Computed values

## HfRhAs [Pnma, orthorhombic], neutral B_i, periodic cell with 24 atoms
r²SCAN results
largest displacement of a host atom: 0.246 Å

## Zr8C3N4 [C2/m, monoclinic], neutral N_i, periodic cell with 30 atoms
r²SCAN results
largest displacement of a host atom: 0.082 Å

## KTiPSe5 [P-1, triclinic], neutral K_i, periodic cell with 32 atoms
HSE results
largest displacement of a host atom: 0.919 Å

## InMnGaF6 [P312, trigonal], neutral F_i, periodic cell with 27 atoms
r²SCAN results
largest displacement of a host atom: 0.923 Å